Calculated properties

Crystal & Space group & Case & Theory & Remark & WF [eV] \\
\hline
HfCu4Zn4 & I4/mmm & (100) surface, 16.8 Å film & hybrid DFT (HSE06) & - & 4.60 \\
Mg$_2$AuSn(110) & P4/mmm, #123 & thickness t = 13.8 Å & MS-B86bl & - & 3.84 \\
Ni$_5$AsTe$_2$ & I4/mmm, #139 & two-dimensional crystal, 3-layer & HSE06+D3(BJ) & - & 4.49 \\
MgZrNi$_2$ & - & thin film exposing the (010) face, ≈10-Å-thick layer with the outermost Mg substituted by Cd, indices in the ordered crystal's lattice basis & DFT (r2SCAN) & - & 3.94 \\
Ba$_4$Mg$_5$Y(110) & P4/mmm, #123 & thickness t = 11.6 Å & optB88-vdW & - & 1.30 \\
Sr$_5$AgZn$_4$(101) & P4/mmm, #123 & thickness t = 3.7 Å & DFT (r2SCAN) & - & 2.95 \\
HfZrAg(110) & I4mm, #107 & thickness t = 6.8 Å & r2SCAN+SOC & - & 3.76 \\
Y$_4$Ga$_2$N(001) & I4/mmm, #139 & thickness t = 22.3 Å & vdW-DF3-opt2 & - & 3.06 \\
Au$_6$Cu$_5$In & - & thin film exposing the (001) face, approximately 13 Å thick, {110} in cubic notation & WC & - & 4.90 \\
EuRh2Ge2 & I4/mmm & (100) surface, 4.1 Å film & hybrid DFT (HSE06) & - & 4.18 \\
Mg$_3$Ru(100) & I4/mmm, #139 & thickness t = 6.1 Å & HISS & doubtful: the cell's symmetry or starting geometry may have kept it from a lower structure & 3.57 \\
CuPt-ordered In$_{0.5}$Ga$_{0.5}$Sb(11$\bar{2}$0) & - & thickness t = 6.7 Å & DFT-PBEsol & - & 4.62 \\
Y$_3$Sb$_2$Te & - & thin film exposing the (10$\bar{1}$0) face, approximately 11 Å thick, {211} in cubic notation & DFT (r2SCAN) & - & 3.89 \\
PdZrAs$_2$(100) & P4/nmm, #129 & thickness t = 7.7 Å & hybrid DFT (HSE06) & - & 4.68 \\
NpPt(010) & Cmcm, #63 & thickness t = 10.3 Å & DFT-PBEsol & - & 3.04 \\
WTi2VC4 & C2/m & (010) surface, 7.5 Å film & DFT-PBEsol & - & 4.11 \\
LaIr2PdAl4 & R-3m & (10-10) surface, 4.9 Å film & HISS & - & 3.80 \\
NbPd(110) & P4/mmm, #123 & thickness t = 11.8 Å & DFT (LDA) & - & 4.59 \\
W$_2$RuPt(100) & I4/mmm, #139 & thickness t = 3.9 Å & hybrid DFT (HSE06) & - & 4.48 \\
CaPdAs2 & Cmcm & (001) surface, 6.9 Å film & HSE03 & - & 4.26 \\
Sc5CN4 & I4/m & (110) surface, 10.1 Å film & HISS & doubtful & 4.26 \\
Ti$_3$AuAl$_2$(100) & Cmmm, #65 & thickness t = 7.8 Å & SCAN+rVV10 & - & 4.17 \\
Rh$_2$Pt$_7$(10$\bar{1}$0) & P$\bar{3}$1m, #162 & thickness t = 4.1 Å & hybrid DFT (HSE06) & - & 5.05 \\
Ta$_2$Mo$_2$CN(11$\bar{2}$0) & P$\bar{3}$m1, #164 & thickness t = 9.3 Å & optB88-vdW & - & 3.99 \\